First-principles data

AlI$_3$ adsorbate on the CoAl(110) slab with mixed Al–Co termination and a pre-existing adlayer of 6.6 CO units per nm², 0.91 nm² cell; rev-vdW-DF2; d$_{min}$(I–Co), adsorbate I to surface Co: 2.61 angstrom; longest Al-I bond length in the adsorbate: 2.77 angstrom